Computed values

Li2Ni2Si (space group R-3m) by r2SCAN meta-GGA → formation energy from the elements -0.34 eV/atom
AgCd2InS4(110) (space group Pmn2_1) by r2SCAN+rVV10 → ionisation energy 6.05 eV